According to GGA-PBEsol, a freestanding sheet of SnSSe (+2.4% uniaxial strain along the shortest lattice vector) (remark: doubtful) has a VBM depth below vacuum of 6.32 eV. According to GGA-PBE, FeSi-type RuSi (P213) (-0.75% biaxial strain in the (110) plane) (remark: doubtful: the gap is so narrow that the bands may be inverted) has an electron effective mass m* of 1.00 m0. According to GGA-PBEsol, ZnTe (R3m) has a crystal density of 5.743 g/cm^3, a nearest-neighbor distance averaged over all atoms of 2.625 angstrom, a unit-cell edge length a of 4.285 angstrom, a cell parameter along the c axis of 52.64 angstrom and a Te-site bond length averaged over the 4 nearest neighbours of 2.627 angstrom. Experiment gives ZnTe (F-43m) a density of 5.636 g/cm³ (300 K). At the GGA-PBE level, HfSiN (Cmmm) shows a near-Fermi-level density of states (DOS, window half-width ≈ 0.2 eV) of 0.520 states/eV per atom. According to GGA-PBE, TiCoSi (P-62m) (-2% axial strain in the [1-100] direction) has an atomic volume of 12.8 A^3/atom. According to r2SCAN+rVV10, anatase TiO2 (I41/amd) (-3% biaxial strain parallel to (110), zero out-of-plane strain) (remark: doubtful) has a hole effective mass (harmonic mean over directions) of 1.377 m0. As measured, unstrained TiO2 (anatase, I41/amd) has a hole mass of 0.8 m_e. According to r²SCAN, K2PdCl4 (P4/mmm) has a ΔHf of -1.62 eV per atom. Measurements on it find a formation enthalpy of -1095 kJ/mol (298 K). At the MACE-MPA-0 (machine-learned potential) level, InN (biaxial ε∥ = +2%, (0001) plane) shows a lowest ω_opt(Γ) (< 0 if imaginary) of 93.38 cm^-1. According to PET-MAD-S 1.6 (machine-learned potential), ZrMoN2 (P-6m2) (remark: without LO-TO splitting) has a highest phonon wavenumber at q = 0 (without LO–TO splitting) of 599 cm^-1. According to PET-OMat-S (machine-learned potential), Y2VPO8 (I-4m2) (-2% biaxial strain in the (001) plane) has an atomic volume of 12.7 A^3/atom. According to PBE0@PBE, a freestanding sheet of CdTeMoO6 has a VBM depth below vacuum of 9.27 eV. According to r²SCAN, ordered Sn0.75Si0.25O2 (C2/m) has a hole effective mass (harmonic mean over directions) of 1.507 m0.